Simulation summary

## freestanding (001)-oriented HfO2 thin film 12 cation layers thick, cut from the ferroelectric orthorhombic Pca2_1 phase, polar axis c, with 1 × (OH⁻ added on the positive face and H⁺ added on the negative face) per 26 Å² cell
PBEsol on r2SCAN+rVV10 geometries results
remark: not checked against measurements; sensitive to the arrangement of H
vacuum level at the polarization's positive face minus that at its negative face: 0.57 eV

## diamond cubic Si [Fd-3m], Zn on Si's site next to interstitial F, charge 0, spin 1/2, about Cs symmetry, nucleus: Si with 4 Si at 2.35 to 2.36 Å, 3.68 Å from the atom with the most spin
DD-PBE0 on HSE06 geometries results
net spin on the atom (in its Voronoi cell): 0.042 electrons

## low-density amorphous InGaZnO4 (5.24 g/cm³), O atom (bonded to 2 In and 1 Zn; 3.57 Å from the defect) at an O vacancy (charge 0; the missing O was bonded to 1 In, 1 Ga and 1 Zn; nearest metals In at 1.4 Å, Ga at 1.4 Å, Zn at 2.6 Å, Zn at 3.4 Å and Zn at 3.5 Å)
LAK on r2SCAN geometries results
remark: such values missed their lab check; a learned potential made the glass
quadrupole coupling C_Q of ¹⁷O: 3.70 MHz

## gaseous AuCl(PH3), name: chloro(phosphine)gold
binary-encounter-Bethe (BEB) theory on Hartree-Fock orbitals with an ωB97M-V threshold results
remark: not checked against measurements; Hartree-Fock's electronic state may differ from DFT's
peak total electron-impact ionization cross section: 13.6 Å²
electron energy at the peak of the ionization cross section: 70 eV

## amorphous ZrO2, one H2O molecule, at one cell's lowest site, centred 2.1 Å from the nearest atom of the undisturbed glass, closest contact H to O 1.40 Å
rev-vdW-DF2 on r2SCAN+rVV10 geometries results
remark: not checked against measurements; a learned potential made the glass; for the intact gas, which may also react with the glass
solution energy (from the free gas, negative if bound): -0.70 eV

## non-crystalline Hf2Si2O5N2, reaction Si-N + HF → Si-F + H-N of one molecule with one Si-N bond, at one 1.71 Å bond picked for a low transition state, with the attacked Si bonded to 1 O and 3 N, and the leaving N to 1 Si and 2 Hf at angles of 122° and 130° to the bond
rev-vdW-DF2 on r2SCAN+rVV10 geometries results
remark: the same calculation in r2SCAN+rVV10 missed its lab check on reaction energies; a learned potential made the glass; the search is unsure in glasses with a metal; the molecule splits at another bond first; the attacked bond doesn't fully break
reaction energy (from the free gas and the empty glass, negative if favourable): -0.86 eV

## the gas-phase dissociative electron attachment e⁻ + GeMeI → GeMe⁻ + I
CCSD(T)//ωB97X-D3(BJ) results
remark: not checked against measurements
thermochemical threshold energy at 0 K: 2.00 eV

## polar orthorhombic (Pca21) HfO2 with Ce on 6.25% of the cation sites, (111) film at -1% biaxial strain, one quasi-random Hf30Ce2O64 cell, uniform polarization reversal through the tetragonal structure
r2SCAN results
remark: not checked against measurements
switching barrier: 73.1 meV per formula unit
energy of the reversed state relative to the start, with the dopants left in place: 6.1 meV per formula unit
spontaneous polarization (half the charge switched along c): 51.7 μC/cm²

## amorphous SiO2 surface bearing 4.1 OH per square nanometer, etch step (*O)Si(OH)3 + H2O(g) + H2O(g) → *OH + H2O(g) + Si(OH)4(g) (H2O breaking the last Si-O back bond, with a second H2O as the proton's relay; once the site has reacted with 2 H2O), at the Si that starts bonded to O at 1.61, O at 1.61, O at 1.63 and O at 1.65 Å, whose 1.63 Å bond breaks, 1.45 nm² cell
r2SCAN+rVV10 results
remark: one patch of a glass that a learned potential made; one site of one small amorphous model; the surface is metastable, as it has a lower form
highest occupied level of the slab (after the step, with any gaseous product gone, relative to vacuum): -7.95 eV
lowest unoccupied level of the slab (after the step, with any gaseous product gone, relative to vacuum): -1.51 eV
change in the cell's outward dipole (after the step, with any gaseous product gone, from the surface before the step): 0.19 e Å

## Ru at the Ir/TiN coincidence phase boundary with (111) planes facing each other and Ti-terminated TiN, one solute atom per 1.02 nm², matched at 16:13 surface cells, rotated by 13.9°, TiN strained by 0.8% and 0.8%
r2SCAN results
remark: this method missed its lab check; an idealized interface, with no sites tried inside the TiN; the conductor would break within itself first
Rice-Wang change in the work of separation per solute atom (negative if embrittling) (solute on the TiN fracture surface): 0.40 eV
change in the work of separation per area (solute on the TiN fracture surface): 0.06 J/m²

## the gas-phase reaction Zn(CF3)Cl → ZnCl + CF3
r2SCAN-D4//PBE0-D3(BJ) results
remark: the same calculation in ωB97M-V missed its lab check
bond dissociation enthalpy at 298 K: 276.7 kJ/mol

## extra O atom at an interstitial site in an Pt(111)/a-SiO2/Pt(111) sandwich, 3.9 Å inside the electrode from interface 1, 9.9×10¹³ per cm²
LAK results
remark: one site in one model; includes a wider rearrangement of the stack; run without spin; only its sign was checked against measurements
shift of the electron barrier (positive if the effective work function rises): -0.01 eV